{"compound": "alpha-quartz GeO2", "space_group": "P3121", "system": "vacancy of Ge, charge -4", "method": "DFT-r2SCAN", "Bader charge of one Ge atom 3.6 Å from the defect center [e]": 2.49, "mean QTAIM charge q(O) of 2 atoms 3.9 Å from the centre of the defect [e]": -1.25, "mean QTAIM charge q(Ge) of 2 atoms 4.3 Å from the centre of the defect [e]": 2.49, "mean QTAIM charge q(O) of 2 atoms 4.3 Å from the centre of the defect [e]": -1.24, "Bader charge of one O atom 4.7 Å from the defect center [e]": -1.27, "mean QTAIM charge q(O) of 2 atoms 4.8 Å from the centre of the defect [e]": -1.27}
{"compound": "adsorbate-free Ge(100) with buckled Ge-Ge dimers in a p(2×2) arrangement", "system": "surface Ge atom (bonded to 3 Ge, and to S of the adsorbate; 0.6 Å below the adsorbate-free surface's top heavy atom) beside intact adsorbed EtSH, coverage 0.78 per nm²", "method": "r2SCAN on r2SCAN+rVV10 geometries", "ground-state Bader charge of Ge [e]": 0.14, "final-state partial charge on Ge from Bader analysis, including the charge of the core hole [e]": -0.08}